cubic indium phosphide (F-43m, #216), struck P lattice atom, T = 0 K, N = 144 atoms, CN = 4 (In), PKA direction [-0.08 -1 -0.75], 33° off the PKA→In bond vector, impact parameter b = 0.7 Å to P 4.1 Å ahead by r2SCAN molecular dynamics → peak kinetic energy of any non-PKA atom (17.2 eV recoil) 2.7 eV